Calculated properties

formula, symmetry, functional, magnetization M [μB per atom]
Ta7Ga, P4/mmm, r2SCAN, 0.00
2H-AlCuO2, -, r2SCAN, 0.00